First-principles data

Sc2SbS in R-3m, #166, (11-20) facet, 9.5 Å film by DFT (PBEsol) => density of states within about 0.2 eV of the Fermi energy 0.397 states/eV per atom
TaH2, slab model of the (111) surface, about 10 Å thick, with Cl for the outermost H by hybrid DFT (HSE06) => calculated energy gap 0.0 eV
YRuP in P-62m, #189 by sX-LDA => density of states within about 0.4 eV of the Fermi energy 0.217 states/eV per atom
HfZr3SeTe7 in Pm, #6, As atom occupying a Te lattice site (As_Te) (site 5 of 7), 1 in 14 by DFT (r2SCAN) => density of states within about 0.4 eV of the Fermi energy 0.223 states/eV per atom
CsRb2Au3SbAs in Cm by DFT (r2SCAN) (remark: doubtful: it includes the strain energy of another functional's geometry) => alloy formation enthalpy from the R-3m parent compounds CsRb2Au3Sb2 and CsRb2Au3As2 1.775 meV atom⁻¹
Ag5Te2Se in C2/c, #15, (1 1 0) facet, 8.7 Å film by r2SCAN+D3(BJ)-ATM => IP 5.4 eV
TiIrCuAl in F-43m, #216, neutral antisite Cu on the Al sublattice (Cu_Al), 32-atom cell by DFT (r2SCAN) => density of states within about 0.4 eV of the Fermi energy 0.639 states/eV per atom
Sc9Hf6As2N10 in Cm, #8, far pair by BEEF-vdW => density of states within about 0.4 eV of the Fermi energy 0.338 states/eV per atom
Ba7Sr4Ca in P-3m1, (10-10) surface, 17.5 Å film by HSE03 => vacuum work function 2.3 eV
K2PtSb2 in Cmcm, #63, (1 0 0) facet, 6.9 Å film by hybrid DFT (HSE06) => CBM depth below vacuum 1.6 eV
FeNb2O6 in C2/m by hybrid DFT (HSE06) => magnetic moment per atom 0.4 μB per atom
juangodoyite Na2CuC2O6, Pb atom occupying a Na lattice site (Pb_Na), 1 in 8 by hybrid DFT (HSE06) (remark: doubtful) => calculated widest DOS gap near the Fermi level EF 2.212 eV
MgY2F8 in C2/m by hybrid DFT (HSE06) => cell volume per atom 13 Å^3/atom
antiferroelectric NaCN by DFT (PBEsol) => heat of formation -0.1 eV per atom [measured: NaCN (III): formation enthalpy = -90.7 kJ/mol (298.15 K, solution calorimetry)]
RuRh2 in P-3m1 by optB86b-vdW => density of states within about 0.2 eV of the Fermi energy 1.102 states/eV per atom, average vF 5.346 10⁵ m/s
In3GaAs2SbP in C2, #5 by DFT (PBEsol) => cell volume per atom 27 Å^3/atom
NbNiSi in P4/nmm, #129, (1 0 0) facet, 5.3 Å film by DFT (r2SCAN) => γ_surf 2.8 J/m²
Cs2LiMnH6 in P-3, #147, neutral He interstitial (He_i), 30-atom cell by DFT (r2SCAN) => maximum host-atom displacement 0.311 Å
PdCu4 in C2/m, #12, (0 1 0) facet, 7.3 Å film by DFT (PBEsol) => γ_surf 1.8 J/m²
ScAu3 in Pmmn, #59 by PET-OMat-S (machine-learned potential) => cell volume per atom 18 Å^3/atom
CaCoTeO5 in C2/c, #15, (0 1 0) facet, 9.2 Å film by hybrid DFT (HSE06) => magnetic moment per atom 0.4 μB per atom
Ta2Ge in I4/mcm, #140, (1 0 1) facet, 8.0 Å film by r2SCAN+D3(BJ) => γ_surf 2.6 J/m²
RhNbO4 in P2/c, (010) surface, 17.1 Å film by HISS (remark: doubtful: it includes the strain energy of another functional's geometry) => γ_surf 1.7 J/m²
SrPdTe in P-6m2, #187, (11-20) facet, 9.2 Å film by hybrid DFT (HSE06) => calculated lowest direct band-gap energy E_dir 1.287 eV
PtPdZn4 in C2/m, #12 by DFT (PBEsol) (remark: without LO-TO splitting) => maximum zone-center phonon frequency (no LO-TO splitting) 212 cm^-1
A15 Nb3Ir, As atom occupying an Ir lattice site (As_Ir), 1 in 8 by r2SCAN+SOC => density of states within about 0.4 eV of the Fermi energy 0.690 states/eV per atom
Ga5N3P2 in R3m, #160, neutral antisite P on the Ga sublattice (P_Ga) (site 3 of 5), 30-atom cell, from the pure elements by DFT (PBEsol) (remark: doubtful: the cell's symmetry or starting geometry may have kept it from a lower structure) => ΔEf 1.4 eV
Y3Cu4Si2 in C2/m, #12, (0 0 1) facet, 15.3 Å film by DFT (r2SCAN) (remark: doubtful: the cells may differ in a second way, such as a distortion that only some of them made, so their differences needn't come from the stated change) => vacuum work function 3.0 eV
Mo3WCo2Ni8Cu2 in I4/mmm, #139 by DFT (PBEsol) => magnetic moment per atom 0.3 μB per atom
Ga2Al2B3As7 in I-4m2, #119, S atom occupying an As lattice site (S_As) (site 1 of 4), 14.3% S by DFT (r2SCAN) => length of lattice vector c 36.79 Å, mean distance between the dopant and its 4 nearest neighbours 2.199 Å, atomic volume change ΔΩ/Ω0 -1.450 %
AgCuZn2 in I-4m2, #119, (1 0 0) facet, 5.6 Å film by DFT (r2SCAN) => vacuum work function 4.4 eV
CaY2Se4 in Imma, (110) surface, 11.6 Å film by DFT-LDA => IP 5.5 eV